DFT results

LDA gives AgPdAu2Sn16 (P2) (remark: doubtful: it includes the strain energy of another functional's geometry) an enthalpy of mixing ΔH_mix from the P2/c end members PdAuSn8 and AgAuSn8 of -1.196 meV per atom.